First-principles data

## InGa2P2As, (100) film, about 8 Å thick (on the ordered crystal's own axes)
HSE06@PBE results
computed VBM–CBM gap: 1.93 eV